{"compound": "Hf3Ti2Ga3", "space_group": "No. 193", "method": "r²SCAN", "enthalpy of formation [eV per atom]": -0.6}